Nb2WMoSi8 [No. 35], neutral point defect V_Si (next to 1 Mo, 1 Nb, 5 Si and 3 W), 36-atom supercell, elemental reference states; DFT (r2SCAN); defect formation energy: 3.0 eV
PtAu2Cu4 [No. 139], point defect Ag_Pt, on 1 of 4 sublattice sites; DFT (r2SCAN); density of states within about 0.4 eV of the Fermi level: 0.302 states/eV per atom
VHfNbC3 [No. 156], neutral point defect v_Hf, 24-atom simulation cell; DFT (r2SCAN); density of states within about 0.4 eV of the Fermi level: 0.338 states/eV per atom
V2W [No. 227], neutral point defect v_W, supercell of 24 atoms, under tungsten-rich conditions; MACE-MPA-0 (machine-learned potential); defect formation energy: 4.5 eV
Ba6Pd2Zn (11-20) surface [No. 162], slab thickness = 7.9 Å; DFT-PBEsol; work function: 2.3 eV
Nb4MoCN4 [P3m1], neutral Nb vacancy (site 4 of 4), 40-atom cell; optB88-vdW; density of states within about 0.4 eV of the Fermi level: 0.296 states/eV per atom
InAl2BN4 [No. 111], neutral point defect V_N, 32-atom supercell, elemental reference states; PBEsol+D3 (remark: doubtful: it includes the strain energy of another functional's geometry); defect formation energy: 3.2 eV
AgCu3 (110) surface [No. 74], slab thickness = 7.9 Å; optPBE-vdW; work function: 4.6 eV
Zr2NbSb [P4/mmm]; r2SCAN+SOC; density of states within about 0.4 eV of the Fermi level: 0.636 states/eV per atom
Ta2W2O11 [No. 166], two-dimensional (2D) nanosheet, 1 layer thick; r2SCAN+D3(BJ); mean distance to the nearest neighbour: 1.811 Å; height between the outermost atoms: 9.136 Å; lattice constant a: 5.677 Å
Mg4Pt2Ag (0001) surface [No. 166], slab thickness = 14.2 Å; hybrid DFT (HSE06); density of states within about 0.2 eV of the Fermi level: 0.304 states/eV per atom
TeSe [P212121]; MVS (remark: doubtful); density of states within about 0.4 eV of the Fermi level: 0.353 states/eV per atom
Zr6PdSe2 (10-10) surface [No. 189], slab thickness = 6.4 Å; hybrid DFT (HSE06); work function: 3.7 eV
Rh2AgGa2 [P4/mbm], (100) surface, 3.5 Å film; DFT (r2SCAN); calculated band gap: 0.0 eV
Pt4Ni5 [I4/mmm], (100) surface, 11.7 Å film; HSEsol (remark: doubtful: the cells may be in different spin or electronic states, so their differences needn't come from the stated change); net moment: 0.7 μB per atom
Y3PdZn2 [P4/mmm], (110) surface, 9.9 Å film; DFT (LDA); work function: 3.5 eV
V4Cr3 (010) surface [No. 8], slab thickness = 7.2 Å; MS-PBEl (remark: doubtful: it includes the strain energy of another functional's geometry); surface energy: 3.2 J/m²
Ba8Pd3Cu [No. 166], neutral point defect Pd_i, 24-atom simulation cell; hybrid DFT (HSE06); density of states within about 0.4 eV of the Fermi level: 0.568 states/eV per atom
Au3Al2 (100) surface [No. 62], slab thickness = 11.9 Å; DFT (r2SCAN); surface energy: 1.3 J/m²
FePd5, thin (010)-oriented layer, with a thickness of about 11 Å; BEEF-vdW; density of states within about 0.2 eV of the Fermi level: 0.976 states/eV per atom; spin polarisation near the Fermi level: -34.52 %; largest spin moment on one atom: 3.289 μB
BaIr [P63/mmc], neutral Ba vacancy, 32-atom cell, Ba-rich; DFT-PBEsol; defect formation energy: 3.2 eV
Li2Ta3N5 [No. 12]; DFT-PBEsol; energy of formation: -1.2 eV per atom
In2Al3PAs4 [Cm]; DFT-PBEsol (remark: without LO-TO splitting); top optical phonon: 406 cm⁻¹
D022 TaNi3 [I4/mmm], (100) surface, 7.2 Å film; hybrid DFT (HSE06); calculated band gap: 0.0 eV
LaRuPd2Al4 [No. 166], neutral point defect V_La, 32-atom simulation cell; r2SCAN+SOC; density of states within about 0.4 eV of the Fermi level: 0.368 states/eV per atom
Zr2Pd2InSb [No. 122], point defect Co_Pd, on 1 of 8 sublattice sites; r2SCAN+rVV10 (remark: doubtful: it includes the strain energy of another functional's geometry); substitution energy: 1.2 eV
HoCu2In [Fm-3m]; DFT (LDA); net moment: 0.9 μB per atom
Y3NiIn5, thin (10-10)-oriented layer, thickness: approx. 13 Å, indexing: ordered cell, substitution: Tl for outermost In; DFT (r2SCAN); density of states within about 0.2 eV of the Fermi level: 0.481 states/eV per atom
YWN3 (010) surface [No. 40], slab thickness = 14.5 Å; DFT (r2SCAN); calculated smallest direct gap: 2.125 eV
Cd5Se3Te2 (100) surface [No. 119], slab thickness = 8.8 Å; rMS-RPBEl; ionization potential: 5.3 eV
CuIn (10-10) surface [No. 191], slab thickness = 6.1 Å; WC (remark: doubtful: it includes the strain energy of another functional's geometry); surface energy: 1.2 J/m²
TaNb5P6 [C2], neutral H interstitial, 36-atom cell, from the pure elements; r2SCAN+SOC (remark: doubtful: it includes the strain energy of another functional's geometry); defect formation energy: -0.2 eV